Calculated properties

| Crystal | Symmetry | Theory | Result |
|---|---|---|---|
| AsTeI | P3m1 | an optimally tuned hybrid (PBE-based, with a spin-orbit correction) | min. direct gap minus E_g (optimally tuned hybrid DFT) 0.08 eV |
| RbGeBr₃ | R3m | an optimally tuned hybrid (PBE-based, with a spin-orbit correction) | min. direct gap minus E_g (optimally tuned hybrid DFT) 0.00 eV |
| 3R-CuInO₂ | - | an optimally tuned hybrid (PBE-based, with a spin-orbit correction) | min. direct gap minus E_g (optimally tuned hybrid DFT) 0.95 eV |
| Rb₂MoSe₄ | Pnma | an optimally tuned hybrid (PBE-based, with a spin-orbit correction) | min. direct gap minus E_g (optimally tuned hybrid DFT) 0.00 eV |
| BaSn₂O₃ | R-3m | an optimally tuned hybrid (PBE-based, with a spin-orbit correction) | min. direct gap minus E_g (optimally tuned hybrid DFT) 0.00 eV |
| CuRhO₂ | P6₃/mmc | an optimally tuned hybrid (PBE-based, with a spin-orbit correction) | min. direct gap minus E_g (optimally tuned hybrid DFT) 0.72 eV |
| K2MoSe4 | P21/m | an optimally tuned hybrid (PBE-based, with a spin-orbit correction) | min. direct gap minus E_g (optimally tuned hybrid DFT) 0.10 eV |
| CsSbAsF₇ | P1 | an optimally tuned hybrid (PBE-based, with a spin-orbit correction) | min. direct gap minus E_g (optimally tuned hybrid DFT) 0.26 eV |
| LiBeAs | P4/nmm | an optimally tuned hybrid (PBE-based, with a spin-orbit correction) | min. direct gap minus E_g (optimally tuned hybrid DFT) 0.33 eV |
| InS | Pnma | an optimally tuned hybrid (PBE-based, with a spin-orbit correction) | min. direct gap minus E_g (optimally tuned hybrid DFT) 0.05 eV |
| SrZn₂P₂ | P-3m1 | an optimally tuned hybrid (PBE-based, with a spin-orbit correction) | min. direct gap minus E_g (optimally tuned hybrid DFT) 0.25 eV |
| KTlCl₂ | Fm-3m | an optimally tuned hybrid (PBE-based, with a spin-orbit correction) | min. direct gap minus E_g (optimally tuned hybrid DFT) 0.55 eV |
| Na₂B₂O₃(OH)₂ | P2/c | an optimally tuned hybrid (PBE-based) | min. direct gap minus E_g (optimally tuned hybrid DFT) 0.00 eV; tuned short-range Fock exchange fraction α 37.6 %; spread of the WF selected for tuning 0.93 Å² |
| Rb₂Th₂P₃F | R-3m | an optimally tuned hybrid (PBE-based, with a spin-orbit correction) | min. direct gap minus E_g (optimally tuned hybrid DFT) 0.00 eV |
| Cu₂BeSiS₄ | I-42m | an optimally tuned hybrid (PBE-based, with a spin-orbit correction) | min. direct gap minus E_g (optimally tuned hybrid DFT) 0.13 eV |
| CuAlSeS | Pmm2 | an optimally tuned hybrid (PBE-based, with a spin-orbit correction) | min. direct gap minus E_g (optimally tuned hybrid DFT) 0.00 eV |